MgRh2Si (space group P4/mmm) by DFT-r2SCAN → ρλ perpendicular to the c-axis 19.18 10⁻¹⁶ Ω m², ρλ product along [001] 9.689 10⁻¹⁶ Ω m²
In (space group I4/mmm), -1% uniaxial strain along [001] by DFT (LDA) → ρλ perpendicular to the c-axis 7.438 10⁻¹⁶ Ω m², ρλ product along [001] 7.124 10⁻¹⁶ Ω m²